Calculated properties

Crystal & Space group & Case & Method & Highest zone-centre vibration of the computed cell [cm⁻¹] & Largest spin moment on one atom [μB] & Energy relative to the unstrained cell [meV/atom] & Mean in-plane stress, positive in tension [GPa] \\
\hline
tetragonal MnSe & I-4m2 & -3.6% biaxial strain in the (110) plane, other dimensions held & GGA-PBE & 241.2 & 4.007 & 21.08 & -4.020 \\